First-principles data

[ωB97M-V/SMD//B3LYP-D4] Si-O bond cleavage in Si(OH)2-O of ring Si(OH)2O(SiH2O)4 by H3PO4 with H3O⁺ in water (SiO2 cluster model), extra explicit H2O: 3, etchant: 1 mol/L, preassociated, mechanism: associative (remark: this method missed its lab check): electronic energy of the reactant complex relative to the separated reactants = -59.0 kJ/mol, electronic energy of the first transition state relative to the separated reactants (Si-O forms) = -18.8 kJ/mol, electronic energy of the first intermediate relative to the separated reactants (adduct) = -26.9 kJ/mol, electronic energy of the second transition state relative to the separated reactants (H transfer) = -17.4 kJ/mol, electronic energy of the second intermediate relative to the separated reactants (adduct) = -21.8 kJ/mol, electronic energy of the product complex relative to the separated reactants = -43.9 kJ/mol
[r2SCAN] zinc-blende GaAs, pair made of a nitrogen-for-arsenic substitution and a silicon-for-gallium substitution, charge -1, Cs symmetry, atom: the defect's N, with 1 Si and 2 Ga as neighbours: single-atom (Einstein) wavenumber (stiffest axis, with all other atoms held) = 726 cm-1, single-atom (Einstein) wavenumber (middle axis, with all other atoms held) = 527 cm-1, single-atom (Einstein) wavenumber (softest axis, with all other atoms held) = 235 cm-1
[HSE06] beta-Si3N4, pair made of a vacancy on the nitrogen sublattice and an interstitial hydrogen atom, N site with 3 Si ligands, mean bond length 1.74 Å, net spin moment 1 μB when the charge is -1 and 0 μB when it is -2, metastable geometry at charge -1 (remark: one charge is never the lowest (negative U)): transition level above valence band (-1/-2) = 3.31 eV, transition level below conduction band (-1/-2) = 2.45 eV
[RPBE on r²SCAN geometries] Al1 Ni1 in Pm-3m, Cd impurity, Δμ_i ≤ 0 and vacancy E_f ≥ 0 as the only bounds on the rich limits, no limits from other compounds (remark: the same calculation in r2SCAN missed its lab check; this route is in doubt): equilibrium activation energy of diffusion by Ni vacancies, from its most stable site (Ni-rich) = 5.48 eV, equilibrium activation energy of diffusion by Al vacancies, from its most stable site (Ni-rich) = 2.43 eV, equilibrium activation energy of diffusion by Ni vacancies, from its most stable site (Al-rich) = 2.35 eV, equilibrium activation energy of diffusion by Al vacancies, from its most stable site (Al-rich) = 3.47 eV
[r²SCAN on HSE06 geometries] wurtzite AlN in P63mc, Hf on Al's site next to Si on Al's site, charge +1, spin 1/2, about C1 symmetry, nucleus: N with 1 Si at 1.73 Å, 2 Al at 1.92 to 1.94 Å and 1 Hf at 2.13 Å, 2.13 Å from the atom with the most spin (remark: sensitive to the k-mesh; in a test radical the isotropic part was over 25% off the all-electron value): isotropic ¹⁴N hyperfine coupling a = 15.7 MHz, axial ¹⁴N hyperfine coupling b (A∥ = a + 2b) = 1.35 MHz
[rev-vdW-DF2] bilayer of α-In2Se3-type In2Te3 (fourfold side down) on α-In2Se3-type In2Te3 (fourfold side up) sliding from AcBbA BaAcB to AcBbA CbBaC stacking, registry given bottom first, anions in caps (remark: not checked against measurements): lattice constant (fixed at the lone layer's) = 4.347 Å
[ωB97X-D3(BJ)] TS of the protolysis Ta(CH3O)(CH3)2Cl2(g) + CH3OH(g) → Ta(CH3O)2(CH3)Cl2(g) + CH4(g), singlet PES: Ta-C distance (breaking bond) = 2.38 Å, Ta-C Mayer bond order (breaking bond) = 0.68, H-O distance (breaking bond) = 1.18 Å, H-O Mayer bond order (breaking bond) = 0.47, Ta-O distance (forming bond) = 2.10 Å, Ta-O Mayer bond order (forming bond) = 0.59
[ωB97M-V/SMD//B3LYP-D4] Si–O bond breaking by H2O in aqueous solution for Si(CH2OH)(OH)2–OSiH3, a cluster model of a low-k dielectric film or silane monolayer, model with 3 extra explicit waters, reacting associatively in pure water (remark: this method missed its lab check): gas-phase electronic part of the Gibbs energy barrier at 25 °C = -1.9 kJ/mol, continuum solvation part of the Gibbs energy barrier at 25 °C = 12.0 kJ/mol, zero-point part of the Gibbs energy barrier at 25 °C = 16.8 kJ/mol, thermal enthalpy part of the Gibbs energy barrier at 25 °C = -8.1 kJ/mol, entropic (-TΔS) part of the Gibbs energy barrier at 25 °C = 62.3 kJ/mol
[DD-PBE0 on HSE06 geometries] Mg1 O1 in Fm-3m, zirconium-for-magnesium substitution, charge 0, spin 1, about D4h symmetry, nucleus: O with 5 Mg at 1.98 to 2.12 Å and 1 Zr at 2.28 Å, 2.28 Å from the atom with the most spin, mean of 2 alike: isotropic ¹⁷O hyperfine coupling a = -0.54 MHz, axial ¹⁷O hyperfine coupling b (A∥ = a + 2b) = 3.25 MHz, quadrupole coupling eQVzz/h of ¹⁷O = -0.10 MHz, net spin on the atom (in its Voronoi cell) = 0.104 electrons
[transition-state theory with Eckart tunneling on ωB97M-V//ωB97X-D3(BJ)] gas-phase abstraction Cu(hfac)(vtms) + H → Cu(Si(CH2)(CH3)2(CHCH2))(hfac) + H2, hfac: hexafluoroacetylacetonate, vtms: vinyltrimethylsilane, SiC5H12 (remark: not checked against measurements): log10 of the reaction probability per collision (100 °C, high-pressure limit) = -7.1, log10 of the reaction probability per collision (200 °C, high-pressure limit) = -6.1, log10 of the reaction probability per collision (300 °C, high-pressure limit) = -5.5, log10 of the reaction probability per collision (400 °C, high-pressure limit) = -5.0
[harmonic free energies on r²SCAN+rVV10//rev-vdW-DF2] an adlayer of NH3 on Al-terminated Ni2Al3(10-11), 1.21 nm² cell (remark: not checked against measurements; rough, and ignores reactions): equilibrium coverage (200 °C, under 10 Pa of NH3) = 0.8 per nm², equilibrium coverage (300 °C, under 10 Pa of NH3) = 0.0 per nm², equilibrium coverage (400 °C, under 10 Pa of NH3) = 0.0 per nm²
[r2SCAN] Mo1 Si2 in I4/mmm, (001) cleavage through a layer of substitutional In on Si sites, C11b-type structure, In coverage 2.44 nm⁻² (1 per 4 in-plane primitive cells), neutral supercell, cut across a 1.33 Å interplanar gap, both faces Si-terminated, In on the post-cleavage relaxed surface: work function (of the face with In) = 4.58 eV
[r²SCAN+rVV10 + transition-state theory with a kT/h prefactor] SiO2 on a Si(001) substrate (model #3), Si dangling bond (backed by three Si, a centre of the Pb family) near the interface, 0.9 Å into the Si from interface 1, total charge 0, reaction: Si-H + H2O → Si-OH + H2 (remark: one path at one site in one model; not checked against measurements): log10 of the zero-point-corrected reverse rate per second (at 125 °C) = -9.3, log10 of the zero-point-corrected reverse rate per second (at 400 °C) = 0.0
[r²SCAN + T-matrix and Boltzmann transport] bixbyite In2O3 in Ia-3, erbium-for-indium substitution, C2 site of the In sublattice, net charge +2, 1x10^20 defects per cm^3, RTA solution at 300 K, ignoring scattering by free electrons and holes (remark: this method missed its lab check on dopants that give free carriers; the defect's scattering is probably a little low): phonon frequency (below which 50% of the heat is carried) = 1.3 THz, phonon mean free path (below which 50% of the heat is carried) = 160 nm
[r2SCAN] a-GaZnO (Ga:Zn = 2:1), H atom (neighbours Ga at 1.54 Å (which has 3 O), Zn at 2.07 Å (4 O); nearest O at 2.17 and 2.71 Å) at an O vacancy holding one H (charge +1; as H on metal; the missing O was bonded to 2 Ga and 1 Zn; nearest metals Ga at 2.1 Å, Zn at 2.4 Å, Ga at 2.5 Å, Ga at 2.6 Å and Zn at 3.2 Å) (remark: such values missed their lab check, which had only other elements; a learned potential made the glass): quadrupole coupling C_Q of ²H = 0.075 MHz, field-gradient asymmetry η = 0.23
[HSE06 + one-dimensional multiphonon theory] Ga1 In1 O4 Zn1 in P2/m, pair made of an aluminum-for-zinc substitution and a lithium-for-zinc substitution, cation-ordered structure, total magnetic moment 1 μB for q = +1 and 0 μB for q = 0 (remark: from an extrapolated curve; other routes probably dominate; such values missed their lab check badly, and real capture can be far faster): direct multiphonon capture cross-section at 300 K (hole capture at charge 0) = 3e-20 cm², direct multiphonon capture cross-section at 150 K (hole capture at charge 0) = 7.6e-23 cm², direct multiphonon capture cross-section at 450 K (hole capture at charge 0) = 3.1e-19 cm², direct multiphonon capture coefficient at 300 K (hole capture at charge 0) = 2.4e-13 cm³/s, activation energy of the capture cross-section near 300 K (hole capture at charge 0) = 0.18 eV
[r2SCAN] interstitial Ge in amorphous Si4O5N2, charge state +2, averaged over the lowest-energy site in each cell (remark: a learned potential made the glass): Bader charge of Ge = 1.23 e, net spin moment = 0.0 μB
[LDA on PBEsol geometries] Al3Sc in Pm-3m, randomly placed Mg atoms on Al sites, 2.9 per 100 lattice sites, or 4% of the Al sites: density of states at the Fermi level = 0.32 states/(eV atom)
[harmonic transition-state theory on optB88-vdW//rev-vdW-DF2] TaBr* dissociation to Ta* + Br* on Al-precovered (6.5 nm⁻²) Al-terminated Al3Ta(110), periodic surface cell of 1.4 square nanometres (remark: the same calculation in rev-vdW-DF2 missed its lab check on clean surfaces' barriers; the barrier may be too high, as the path starts above the reactants' lowest state; the surface itself rearranges): log10 of the forward rate constant in s⁻¹ (200 °C) = 1.7, log10 of the forward rate constant in s⁻¹ (300 °C) = 3.6, log10 of the forward rate constant in s⁻¹ (400 °C) = 4.8
[r²SCAN with HSE06 band edges] rhombohedral LaAlO3 in R-3c, Si on O's site, in the growth that favours it most, with chemical potentials relative to the elements of -0.15 eV for Si and -5.33 eV for O (remark: an unsure finite-size correction; not checked against measurements): formation energy with Fermi level at valence band top (charge +6) = -11.20 eV, formation energy with Fermi level at valence band top (charge +5) = -7.68 eV, formation energy with Fermi level at valence band top (charge +4) = -6.12 eV, formation energy with Fermi level in mid gap = 4.51 eV
[r2SCAN] monoclinic Ga2O3, pair made of a germanium-for-gallium substitution and a nitrogen-for-oxygen substitution, charge 0, at a 4-fold site of Ga and a 4-fold site of O, Cs symmetry, atom: the defect's N, with 1 Ge and 3 Ga as neighbours: on-site force constant (stiffest axis, with all other atoms held) = 34.4 eV/Å², on-site force constant (middle axis, with all other atoms held) = 17.3 eV/Å², on-site force constant (softest axis, with all other atoms held) = 14.6 eV/Å²
[r²SCAN with a full core hole] a-InGaO (In:Ga = 1:2), O atom (neighbours Ga at 1.88 Å (which has 5 O), Ga at 2.08 Å (5 O), In at 2.17 Å (5 O), In at 2.34 Å (5 O); 1.56 Å from the defect) at an O vacancy (charge +2; the missing O was bonded to 2 In and 1 Ga; nearest metals Ga at 2.0 Å, In at 2.1 Å, In at 2.5 Å, In at 3.0 Å and In at 3.2 Å), 1 eV broadening, energies calibrated against the measured ZnO peak (remark: not checked against measurements; a learned potential made the glass): peak cross-section of the O K-edge absorption (1st of 3 peaks) = 1.30 Mb, peak cross-section of the O K-edge absorption (2nd of 3 peaks) = 0.71 Mb, peak cross-section of the O K-edge absorption (3rd of 3 peaks) = 0.36 Mb
[HSE06 on r²SCAN geometries] P-doped ZnSe (F-43m, 6.25% of Se sites substituted, 1.4×10²¹ cm⁻³), neutral dopants in a periodic supercell, undoped r2SCAN lattice parameters, without SOC (remark: not checked against measurements): dopant scattering potential for holes (rms matrix element times cell volume, between states 0.78 Å⁻¹ apart and 0.21 eV from the band edge) = 100 eV Å³
[r2SCAN] monoclinic (P21/c) Hf0.75Zr0.25O2 with Y on 12.5% of the cation sites and compensating vacancies on 3.12% of the O sites, stress-free, one quasi-random Hf21Zr7Y4O62 cell (remark: not checked against measurements): energy relative to the polar Pca21 phase = -31.6 meV per formula unit